Computed values

amorphous ternary oxide containing gallium and zinc in a mole ratio of 1 to 1, Zn atom (bonded to 4 O at 1.89 to 2.05 Å) (the lower in coupling of 2 such), defect-free quenched configuration #1
functional: r²SCAN with semicore states
remark: such values missed their lab check; a learned potential made the glass; the sign means little, as η is near 1
quadrupole coupling C_Q of ⁶⁷Zn: -21.6 MHz

V_O in amorphous In-Ga-Zn-O (In:Ga:Zn = 1:4:1 at. ratio), number of atoms: 174, sample index: 3, Fermi level: CBM, reference: ½O2
functional: DFT-HSE06
remark: a learned potential made the glass; not checked against measurements
lowest formation energy plus long-range migration barrier (charge +2): 4.41 eV

splitting of Si(CH3)3–CH3 (a cluster mimicking low-k organosilica) at the Si–C bond by HF2⁻ under aqueous conditions, 1 M etchant, +3 explicit H2O, direct reaction, no adduct formed
functional: B3LYP-D4/C-PCM
remark: this method missed its lab check; B3LYP-D4 and ωB97M-V disagree, so the saddle may be misplaced
Gibbs energy rise at 25 °C (between the two points that set ωB97M-V's barrier): 204.1 kJ/mol

amorphous InGaZnO4 quenched at 270 K/ps, Ga atom (bonded to 4 O; 3.17 Å from the defect) at interstitial H (charge -1; as a hydroxyl; nearest metals Ga at 2.4 Å, In at 2.5 Å, Zn at 2.6 Å, In at 2.7 Å and Zn at 2.7 Å)
functional: DFT-r2SCAN
remark: not checked against measurements; a learned potential made the glass; it may ionize in a larger cell; metals trap two of the electrons, and in HSE06 such forms are almost never as stable as charge +1; includes a lasting rearrangement of the glass; without the cell's charged background, about 0.2 eV higher per unit of positive charge; with the core hole its sign may differ
initial-state Ga 1s binding-energy shift (relative to its element's mean in the defect-free film): 0.27 eV
initial-state Ga 1s binding-energy shift (relative to the same atom without the defect): 0.18 eV

tetragonal (P42/nmc) Hf0.5Zr0.5O2 doped with 6.25 at.% Si (cation basis), -3% biaxial strain relative to the polar phase's (001) plane, lowest-energy orientation for this phase, one Hf15Zr15Si2O64 SQS cell
functional: r²SCAN+rVV10
remark: the tetragonal cell is distorted, and is tetragonal only on average
volume per cation site: 32.86 Å³
mean in-plane stress (positive if tensile): -6.1 GPa

orthorhombic antipolar Hf0.5Zr0.5O2 (space group No. 61, Pbca) containing cobalt on 3.12% of its cation sites and charge-balancing oxygen vacancies on 1.56% of its O sites, stress-free, Zr16Hf15CoO63 SQS supercell, one configuration
functional: DFT-r2SCAN
remark: not checked against measurements
shortest edge of the pseudocubic cell: 5.024 Å
middle edge of the pseudocubic cell: 5.091 Å
longest edge of the pseudocubic cell: 5.243 Å

C2H4(ads) → CH2CH(ads) + H(ads) on Si-terminated NbSi2(10-12)
functional: r²SCAN+rVV10//rev-vdW-DF2
remark: the same calculation in rev-vdW-DF2 missed its lab check
activation barrier from the adsorbed reactant: 0.96 eV
energy of the transition state relative to the gas-phase reactant: -0.40 eV

H3O⁺-promoted hydrolysis of the Si–N bond of the Si3N4 model cluster Si(NH2)2F-NHSiH3 in water, 3 extra explicit H2O, [etchant] = 1 M, associative pathway
functional: LC-ωPBE-D3(BJ)/SMD//B3LYP-D4
remark: this method missed its lab check
Gibbs energy of the reactant complex relative to the separated reactants (25 °C): -2.8 kJ/mol
Gibbs energy of the first transition state relative to the separated reactants (Si-O forms, 25 °C): 14.4 kJ/mol
Gibbs energy of the first intermediate relative to the separated reactants (adduct, 25 °C): -13.1 kJ/mol
Gibbs energy of the second transition state relative to the separated reactants (H transfer, 25 °C): -13.5 kJ/mol
Gibbs energy of the second intermediate relative to the separated reactants (adduct, 25 °C): -20.0 kJ/mol
Gibbs energy of the third intermediate relative to the separated reactants (adduct, 25 °C): -65.1 kJ/mol

adsorbed BBr2 on W(110)
functional: RPBE//rev-vdW-DF2
remark: the same calculation in rev-vdW-DF2 missed its lab check; some starts fell apart, so it may be short-lived
formation energy (against HBr(g), BH3(g) and H2(g)): -2.48 eV

V_O in amorphous In-Ga-Zn-O (In:Ga:Zn = 5:1:3 at. ratio), 168-atom model no. 2
functional: DD-PBE0 + transition-state theory with r²SCAN prefactors
remark: a learned potential made the glass; not checked against measurements; the highest saddle's energy is only estimated; corrected for the glass's own relaxation
log10 of the defect's diffusivity in cm²/s (charge +2, at 100 °C): -18.0
log10 of the defect's diffusivity in cm²/s (charge +2, at 200 °C): -14.7
log10 of the defect's diffusivity in cm²/s (charge +2, at 300 °C): -12.6
log10 of the defect's diffusivity in cm²/s (charge +2, at 400 °C): -11.1

PH3(ads) → PH2(ads) + H(ads) on RhAl(110) with mixed Al/Rh termination
functional: harmonic transition-state theory on r²SCAN+rVV10//rev-vdW-DF2
remark: the same calculation in rev-vdW-DF2 missed its lab check on barriers; the saddle is mainly another motion than the bond's breaking
log10 of the forward rate constant in s⁻¹ (200 °C): 10.9
log10 of the forward rate constant in s⁻¹ (300 °C): 11.1
log10 of the forward rate constant in s⁻¹ (400 °C): 11.2
log10 of the backward rate constant in s⁻¹ (300 °C, per site at unit coverages): 5.1
log10 of the reaction probability per collision from the gas (300 °C): 0.0

SiCH3 adsorbed on the Si-terminated (112) surface of tetragonal MoSi2
functional: rev-vdW-DF2
remark: the surface itself rearranges
shortest bond from adsorbate Si to surface Si: 2.38 Å
shortest bond from adsorbate Si to surface Mo: 2.67 Å
C-H bond length within the adsorbate: 1.10 Å
C-Si bond length within the adsorbate: 1.89 Å

amorphous InGaZnO_x (In/Ga/Zn molar ratio 3/1/1), O atom (bonded to 2 In and 1 Ga; 3.40 Å from the defect) at an O vacancy holding one H (charge +1; as H on metal; the missing O was bonded to 2 In and 1 Zn; nearest metals In at 1.9 Å, In at 2.2 Å, Zn at 3.0 Å, Ga at 3.2 Å and In at 3.7 Å)
functional: HSE06 on r²SCAN geometries
remark: such values missed their lab check; a learned potential made the glass; includes a lasting rearrangement of the glass
quadrupole coupling C_Q of ¹⁷O: 4.84 MHz

initially clean asymmetric-dimer Si(100)-p(2×2) with HF added to a coverage of 5.1 × 10¹⁴ cm⁻², recoil ejection of H from the surface, outermost H atom with 1 H-Si bond to the surface, recoil along the outward surface normal, 1.18 nm² cell, 0 K
functional: r²SCAN+rVV10 on r²SCAN geometries
remark: the same calculation in r2SCAN missed its lab check on differences between elements' cohesive energies
frozen-atom removal energy (to take neutral H far away with every atom frozen): 3.52 eV

H in place of one Ni atom 1.7 Å below the Ni/Si-terminated NiSi(111) surface, axes b < a < c, H sits at the side of the vacancy, whose formation is included
functional: r²SCAN+rVV10 on rescaled rev-vdW-DF2 geometries
remark: the same calculation in rev-vdW-DF2 missed its lab check on pure metals
substitution energy (H taken from gaseous ½ H2, Ni returned to ferromagnetic solid Ni): 1.86 eV
segregation energy (from the like site 4.0 Å deep, negative if this site is favored): -0.65 eV

H atom transfer from adsorbed CH2CHCHC to the Si-terminated C54-TiSi2(111) surface, leaving CHCHCHC*
functional: rev-vdW-DF2
C-H distance in the transition state (breaking bond): 1.56 Å
magnitude of the transition state's imaginary frequency (rigid slab): 1033 cm-1
net Bader charge on the adsorbate in the transition state: -2.80 e
zero-point correction to the forward barrier: -0.19 eV

free-standing (111) slab of polar orthorhombic (Pca21) Hf0.5Zr0.5O2 with 8 cation layers, polar axis c, Hf and Zr in alternate planes, in-plane lattice relaxed, with areas as cut, bare
functional: r²SCAN+rVV10
remark: not checked against measurements
effective coordination number in cation layer 1 (counted from the polarization's positive face): 5.6
effective coordination number in cation layer 2 (counted from the polarization's positive face): 6.7
effective coordination number in cation layer 3 (counted from the polarization's positive face): 6.6
effective coordination number in cation layer 4 (counted from the polarization's positive face): 6.6
effective coordination number in cation layer 5 (counted from the polarization's positive face): 6.6
effective coordination number in cation layer 6 (counted from the polarization's positive face): 6.6

the gas-phase reaction Ir(MeCp)(cod) → Ir(MeCp) + cod, cod: 1,5-cyclooctadiene
functional: a collision-limit estimate on r²SCAN-D4//PBE0-D3(BJ) with Lindemann falloff
remark: not checked against measurements; the products need a change of spin
log10 of an upper bound on the rate constant in s⁻¹ (300 °C, in 100 Pa of N2): -23.2

Co [#194], Co-site Pd at an ⟨a⟩ edge dislocation of the prismatic slip system, b = 1/3⟨11-20⟩, line direction [0001], slip plane (1-100), one defect per 8.2 Å of dislocation line
functional: RPBE
distance from Pd to its nearest atom (at the core): 2.52 Å
Löwdin charge of Pd (at the core): -0.04 e
Hirshfeld moment of Pd (at the core): 0.23 μB
distance of its best site from the core's centre: 1.4 Å
excess Voronoi volume of its best site in the clean core: 18.3 %

ZrF4(100) in the β phase, reaction Zr(HCOO)2* + 2 F* → Zr vacancy + ZrF2(HCOO)2(g) at a top Zr atom (originally bonded to 6 F), surface area of 1.54 nm² per cell
functional: ωB97M-V//r²SCAN+rVV10
remark: not checked against measurements
desorption energy of the etch product: 4.47 eV

zinc-blende SiGe [F-43m], interstitial Fe, an ordered alloy, charge +1, spin 3/2, about C3v symmetry, nucleus: Si with 4 Ge at 2.38 to 2.44 Å and 1 Fe at 2.50 Å, 2.5 Å from the atom with the most spin
functional: DD-PBE0 on HSE06 geometries
net spin on the atom (in its Voronoi cell): 0.019 electrons

clean β2(2×4) reconstruction of GaAs(001), reaction Al(CH3)3(g) → Al(CH3)2* + CH3* (dissociative adsorption) at the two atoms of one dimer (bare As and bare As), topmost dimer, cell area 2.55 nm²
functional: transition-state theory on r²SCAN+rVV10
remark: this method missed its lab check on barriers; a higher saddle may lie on the way
log10 of the rate of crossing the barrier in s⁻¹ (from the gas at 1 Torr, per free site, 400 °C): -5.0
log10 of the rate of crossing the barrier in s⁻¹ (from the gas at 1 Torr, per free site, 550 °C): -4.0
log10 of the rate of crossing the barrier in s⁻¹ (from the gas at 1 Torr, per free site, 700 °C): -3.2
log10 of the rate constant of crossing the barrier in s⁻¹ (from the adsorbed state, 400 °C): -0.3
log10 of the rate constant of crossing the barrier in s⁻¹ (from the adsorbed state, 550 °C): 2.2
log10 of the rate constant of crossing the barrier in s⁻¹ (from the adsorbed state, 700 °C): 3.9

substitutional Mg on one Al site 1.1 Å below the Al-terminated Al3Ta(110) surface
functional: r²SCAN+rVV10 on rescaled rev-vdW-DF2 geometries
remark: the same calculation in rev-vdW-DF2 missed its lab check on pure metals
substitution energy (Mg taken from solid Mg, Al returned to solid Al): 0.98 eV
segregation energy (from the like site 4.0 Å deep, negative if this site is favored): -0.04 eV

interstitial F at the coincidence interface of Si-terminated CoSi2(111) with two sheets of graphene, one solute atom per 1.10 nm², matched at 3:7 surface cells, rotated by 10.9°, graphene strained by 0.1% and 0.1%
functional: r²SCAN+rVV10
remark: not checked against measurements; an idealized interface, with no sites tried inside the graphene
segregation energy from an interstitial site in bulk CoSi2 (negative if bound) (most stable site): -3.92 eV

HfCl4 + SiH(NH2)3 → HfHCl3 + SiCl(NH2)3 transition state (gas phase), singlet path; second reactant: a molecular model of a hydride on nitride; surface modeled: silicon nitride
functional: ωB97X-D3(BJ)
remark: another of the model's groups binds in the highest saddle, which may lie too low
Si-Cl distance (forming bond): 2.12 Å
Si-Cl Mayer bond order (forming bond): 0.93

hydroxylated wurtzite ZnO(10-10), with 3.0 terminal OH, 3.0 bridging OH and 3.0 H2O per nm², surface O atom (bonded to 3 Zn; accepting an H bond from O; 1.6 Å below the surface's top heavy atom; one of 4 alike)
functional: r²SCAN on r²SCAN+rVV10 geometries
Bader charge of O (ground state): -1.26 e
Bader charge of O (with the core hole, counting its charge): -0.79 e

CoSi(100) slab with Co/Si termination carrying adsorbed Co(CH3N(CH2)CH2CH2N(CH3)CH3)
functional: rev-vdW-DF2
shortest bond from adsorbate Co to surface Si: 2.19 Å
shortest bond from adsorbate Co to surface Co: 2.56 Å
shortest bond from adsorbate C to surface Co: 1.97 Å
longest Co-N bond length within the adsorbate: 2.19 Å
longest C-N bond length within the adsorbate: 1.50 Å
C-C bond length within the adsorbate: 1.51 Å

bixbyite In2O3, vacancy on the O sublattice, minimum-energy configuration at every charge state
functional: DFT-HSE06
remark: not checked against measurements
relaxation volume (charge +1, Fermi level at the valence band top): 3.6 Å³
relaxation volume (charge +1, Fermi level at the conduction band bottom): 9.6 Å³

clean RuO2(110), aniline adsorbed, A = 1.18 nm² per cell
functional: r²SCAN+rVV10
remark: r2SCAN+rVV10's magnetism here may be an artefact
molecular adsorption energy (negative if bound): -2.50 eV

amorphous InGaZnO_x (In/Ga/Zn molar ratio 5/1/6), Zn atom (bonded to 4 O; 2.61 Å from the defect) at interstitial H (charge +1; as a hydroxyl; nearest metals Zn at 2.6 Å, Zn at 2.6 Å, In at 2.6 Å, Zn at 2.8 Å and Zn at 2.8 Å)
functional: HSE06 on r²SCAN geometries
remark: such values missed their lab check; a learned potential made the glass; includes a lasting rearrangement of the glass
quadrupole coupling C_Q of ⁶⁷Zn: -21.4 MHz

gaseous SnCl3(StBu)⁻, doublet, anion of: (tert-butanethiolato)trichlorotin
functional: ωB97X-D3(BJ)
largest Cl-Sn-S angle: 106 degrees

EI fragmentation Co(CO)2(NO)(NH3) + e⁻ → [NH3]⁺ + Co(CO)2(NO) + 2e⁻ (gas phase)
functional: r²SCAN-D4//ωB97X-D3(BJ)
remark: not checked against measurements
thermochemical threshold energy at 0 K: 11.05 eV